First-principles data

Within r2SCAN+rVV10, In3CuP2Se2 (P-4m2) is found to have an energy of formation of -0.44 eV/atom. YRa2AsO6 (Fm-3m) was studied in BEEF-vdW, where its energy of formation equals -2.56 eV/atom. Sc2MnCo2Sn (P-3m1) was studied in AM05 (remark: doubtful: it includes the strain energy of another functional's geometry), where its energy of formation equals -0.23 eV/atom. Within SevenNet-0 (machine-learned potential), Al2SrTe4 (I422) is found to have an energy of formation of -0.87 eV/atom. Mg3Zn2O5 (R-3m) was studied in DFT-PBEsol, where its energy of formation equals -2.21 eV/atom. ZrPdAg2 (I4/mmm) was studied in DFT-PBEsol, where its energy of formation equals -0.29 eV/atom. MnAg3S4 (I-42m) was studied in DFT (r2SCAN), where its energy of formation equals -0.29 eV/atom. Cu2Ni3La (Cmmm) was studied in MACE-MPA-0 (machine-learned potential), where its energy of formation equals -0.26 eV/atom. Measurements on Cu2Ni3La (P6/mmm) find a formation enthalpy of -128.3 kJ/mol (298 K). Within BEEF-vdW, In5P4Sb (I-4) (remark: doubtful: it includes the strain energy of another functional's geometry) is found to have an energy of formation of -0.17 eV/atom. Ti4AlSiN2 (P-6m2) was studied in r2SCAN+rVV10 (remark: doubtful: it includes the strain energy of another functional's geometry), where its energy of formation equals -1.36 eV/atom. Within rSCAN, Au3Ge (Pm-3m) (remark: doubtful: it includes the strain energy of another functional's geometry) is found to have an energy of formation of 0.16 eV/atom. Ag2AuPt (P-6m2) was studied in RPA@r2SCAN, where its energy of formation equals -0.05 eV/atom. Zn3Hg3S4Se2 (P3m1) was studied in DFT (r2SCAN), where its energy of formation equals -0.55 eV/atom. InCu2Ni (P4/mmm) was studied in TM (remark: doubtful: it includes the strain energy of another functional's geometry), where its energy of formation equals -0.05 eV/atom. Within BEEF-vdW, Hf2ZrMoC4 (Pmmm) is found to have an energy of formation of -0.70 eV/atom. Nb8Te3S (I4mm) was studied in r2SCAN+D3(BJ), where its energy of formation equals -0.45 eV/atom. AgRbC2 (P4/mmm) was studied in rMS-RPBEl, where its energy of formation equals 0.28 eV/atom. Within DFT (r2SCAN), ZnHg2SnS4 (I-42m) is found to have an energy of formation of -0.37 eV/atom. Within rev-vdW-DF2, GaTi (P4/mmm) (remark: doubtful: it includes the strain energy of another functional's geometry) is found to have an energy of formation of -0.10 eV/atom. Within DFT (LDA), YCu3Zn2 (Cmmm) (remark: doubtful: it includes the strain energy of another functional's geometry) is found to have an energy of formation of -0.28 eV/atom. AuZrF6 (P-1) was studied in r2SCAN+D3(BJ), where its energy of formation equals -2.74 eV/atom. AlCoPtZr (F-43m) was studied in vdW-DF2 (remark: not the ground state), where its energy of formation equals -0.75 eV/atom. FeGa2S4 (P-42m) was studied in DFT (r2SCAN) (remark: not the ground state), where its energy of formation equals -0.77 eV/atom. Within DFT (r2SCAN), NaBaLaWO6 (F-43m) is found to have an energy of formation of -2.87 eV/atom.